## PtIn2GeS5 (P-1)
r2SCAN+rVV10 results
calculated least direct gap: 1.20 eV

## VB2O4 (P21), double counting: following, bands: pbesol, kelvin: 600
PBEsol+DMFT at 600 K results
magnetic ions' share of the states at the poorer edge of the gap by DMFT, taken as 0 if there is no gap or a wide band sets it: 90 %